Computed values

DFT (PBE) predicts that half-Heusler TiCoSb (+2.4% biaxial strain in the (111) plane) has an a-axis lattice constant of 5.948 angstrom, a ρ of 7.221 g/cm^3, an avg. NN distance rNN of 2.503 angstrom, a shortest bond length from Co to its first coordination sphere of 2.482 angstrom, a maximum first-shell bond length around cobalt of 2.606 angstrom and an ε⊥ (normal to the (111) plane) of -1.864 %. In experiments on unstrained TiCoSb (MgAgAs type (half-Heusler), F-43m), a = 5.872 Å.
DFT (PBEsol) gives GeSi6C (space group Pm, monoclinic) (+1% biaxial strain in the (010) plane) an a-axis lattice constant of 6.442 angstrom, a cell parameter along the b axis of 3.634 angstrom, a c of 6.465 angstrom, a ρ of 2.942 g/cm^3, an avg. NN distance rNN of 2.157 angstrom and a shortest bond length from C to its first coordination sphere of 1.995 angstrom.